Calculated properties

r²SCAN run on hexagonal hafnium lead carbide Hf4Pb2C3 in P-6m2, no. 187 finished: formation energy from the elements = -0.80 eV/atom
r²SCAN run on monoclinic FeMg11GdSi11O36 in Pm, no. 6 finished: formation energy from the elements = -2.78 eV/atom
r2SCAN+rVV10 run on rhombohedral molybdenum nitride Mo3N4 in R-3m, no. 166 finished: formation energy from the elements = -0.54 eV/atom
r²SCAN run on orthorhombic RaRhAl4 intermetallic in Pmma, no. 51 finished: formation energy from the elements = -0.52 eV/atom
r²SCAN run on cubic neodymium indium boride Nd3InB24 in Im-3m, no. 229 finished: formation energy from the elements = -0.38 eV/atom
r²SCAN run on tetragonal Fe5AsTe3 in P4mm, no. 99 finished: formation energy from the elements = -0.05 eV/atom
r²SCAN run on triclinic nickel vanadium tungsten oxide Ni4VW3O16 in P1, no. 1 finished: formation energy from the elements = -1.94 eV/atom
r2SCAN+rVV10 run on AlAsS3 in C2/m finished: formation energy from the elements = -0.67 eV/atom
r2SCAN+rVV10 run on cubic Ca3B2N4 in Pm-3m, no. 221 finished: formation energy from the elements = -1.37 eV/atom; vs experiment: Ca3B2N4 (phase not stated): formation enthalpy = -1062.1 kJ/mol (298 K, oxide melt solution calorimetry)
r2SCANh run on trigonal Sn8AgCs7I8O48 in P3, no. 143 finished: formation energy from the elements = -1.06 eV/atom
r²SCAN run on orthorhombic sodium gallium fluoride Na2GaF5 in Cmcm, no. 63 finished: formation energy from the elements = -2.98 eV/atom
r²SCAN run on cubic Rh2InPb intermetallic in Fm-3m, no. 225 finished: formation energy from the elements = -0.18 eV/atom
r²SCAN run on α-NaFeO2-type SrHfN2 in R-3m finished: formation energy from the elements = -1.61 eV/atom
r2SCAN+D4 run on monoclinic Sb2AsSe in Cm, no. 8 finished: formation energy from the elements = 0.00 eV/atom
r²SCAN run on PtSnGe in P21 finished: formation energy from the elements = -0.35 eV/atom
r²SCAN run on orthorhombic BaCa2Sn3 intermetallic in Cmcm, no. 63 finished: formation energy from the elements = -0.76 eV/atom